Crystal	Space group	Case	Functional	E_coh [eV atom⁻¹]	observed
KCu3S2	C2/m	-	r2SCAN+rVV10	3.82	-
EuKS4Si	P21	-	r2SCAN	4.28	-
C15 Zn2Zr	Fd-3m	-	r2SCAN	3.25	-
zinc blende BeS	F-43m	on the r2SCAN structure	AFQMC	4.59	cohesive energy = 200 kcal/mol (four-coordinate structure)
Fe2P-type Pt2Ge	P-62m	-	r2SCAN	5.42	-
Cs2MgGe3Se8	P212121	-	r2SCAN	3.35	-
HfO3Sr	Pnma	-	r2SCAN+rVV10	7.15	-
chalcopyrite CuAlSe2	I-42d	-	r2SCAN	3.89	-
Au2Lu	I4/mmm	-	r2SCAN	4.61	-
zabuyelite (CLi2O3)	C2/c	-	r2SCAN	5.22	-
tetragonal RhTi	-	-	r2SCAN	5.85	-